{"compound": "low-density amorphous InGaZnO4 (4.75 g/cm³)", "system": "O atom (bonded to 1 Ga and 3 Zn; 3.88 Å from the defect) at an O vacancy (charge +2; the missing O was bonded to 1 In, 1 Ga and 1 Zn; nearest metals Zn at 1.9 Å, In at 2.2 Å, Ga at 2.5 Å, Ga at 3.2 Å and Ga at 3.3 Å)", "method": "DFT (r2SCAN)", "remark": "not checked against measurements; a learned potential made the glass; without the cell's charged background, about 0.2 eV higher per unit of positive charge; with the core hole its sign may differ", "O 1s binding energy shift in the initial-state approximation, relative to the O mean in the pristine film [eV]": -0.23, "initial-state ΔBE(O 1s) vs. the same atom without the defect [eV]": 0.28}
{"compound": "cubic yttrium sesquioxide", "system": "V_Y-mediated Al_Y diffusion, path: the lowest for long-range travel, charge -3", "method": "DFT (r2SCAN)", "remark": "a rival form or path lies close; not checked against measurements", "ΔP_min, lowest principal value of the transition-state elastic dipole tensor less the orientational average of the ground-state one (P > 0 for expansion) [eV]": -6.5, "ΔP2 (ΔP1 ≤ ΔP2 ≤ ΔP3), principal values of the saddle-point elastic dipole minus the orientation-averaged ground-state dipole, positive = expansive [eV]": 10.2, "largest principal value of the saddle-point elastic dipole tensor relative to the orientationally averaged ground-state dipole tensor (positive for lattice expansion) [eV]": 14.6}
{"compound": "TiN(001)/a-Ta2O5/TiN(001) (+5.2 O/nm²)", "system": "Ta atom (bonded to 6 O at 1.86 to 2.22 Å; 3.5 Å into the amorphous Ta2O5 from the electrode's outer plane) in a stack", "method": "DFT (r2SCAN)", "remark": "one small model of the interface", "Bader charge on Ta in the ground state [e]": 3.03, "screening charge (electrons gained) on the core-hole atom in bands within roughly 1 eV of EF": 0.21}
{"compound": "gaseous ZnI⁻", "system": "singlet, anion of: zinc monoiodide", "method": "ωB97X-D3(BJ)", "Hirshfeld charge of the zinc atom [e]": -0.30, "Hirshfeld charge of the iodine atom [e]": -0.70}
{"compound": "InBr3⁻ formation by DEA to InBr3(py) with loss of pyridine in the gas phase", "system": "py: pyridine", "method": "ωB97M-V//ωB97X-D3(BJ)", "remark": "not checked against measurements", "thermochemical threshold at 0 K [eV]": -1.10}
{"compound": "MgAl2O4 spinel", "space_group": "Fd-3m", "system": "interstitial F", "method": "DFT (r2SCAN)", "Bader charge on F for defect charge state q = +1 [e]": -0.93, "Bader charge on F for defect charge state q = -1 [e]": -0.91}
{"compound": "H-terminated Si0.5Ge0.5(100)-(2×1) (one H per dimer atom)", "system": "surface Si atom (bonded to Si and Ge, and to 2 O of the adsorbate; 0.1 Å above the adsorbate-free surface's top heavy atom) beside reacted H2O2 (split into 2 × OH (on Si)), 0.82 nm⁻² coverage", "method": "r2SCAN ΔSCF on r2SCAN+rVV10 geometries", "remark": "one random arrangement of the alloy; other products may be lower", "Si 2p3/2 binding energy (referenced to the vacuum level of the adsorbate-free surface, calibrated to one measured line) [eV]": 105.53, "Si 2p3/2 chemical shift referenced to the substrate's own Si 2p3/2 line [eV]": 1.57, "initial-state contribution to the substrate-referenced silicon 2p3/2 binding-energy shift [eV]": 0.72, "core-hole screening contribution to the Si 2p3/2 BE shift relative to the substrate signal [eV]": 0.85}
{"compound": "clean (0001) surface of ruthenium", "system": "reaction Hf(NMe2)4 → C8H23HfN4* + H* (by C-H scission; Hf(NMe2)4 = tetrakis(dimethylamido)hafnium) at a full inhibitor layer of ethanethiol (bound by EtSH → C2H5S* + ½ H2; 6.3 per nm²), less one molecule per cell,, supercell area 1.57 nm², p_gas = 10 Pa", "method": "transition-state theory on rev-vdW-DF2//r2SCAN+rVV10", "remark": "not checked against measurements; a product has no bond to the surface, and might desorb; assumes that the H is carried off; with estimated vibrations", "log10 of the net turnover frequency in s⁻¹ at 150 °C, neglecting competing reactions": -21.1, "log10 of the net turnover frequency in s⁻¹ at 250 °C, neglecting competing reactions": -18.4, "log10 of the net turnover frequency in s⁻¹ at 350 °C, neglecting competing reactions": -16.5}